When a neutral Zn atom on In's site in InP(110) clean surface (periodic surface cell, 1.47 nm²) is calculated with r2SCAN+rVV10, the mean Zn–host bond length with Zn in the top atomic layer is 2.33 Å, the average Zn–host bond length for Zn in the second atomic layer is 2.38 Å, the mean Zn–host bond length with Zn two atomic layers below the topmost layer is 2.40 Å, the mean length of the Zn atom's bonds to the host (in the fourth atomic layer) is 2.40 Å and the mean distance from zinc in the sixth atomic layer to its bonded host neighbours is 2.40 Å.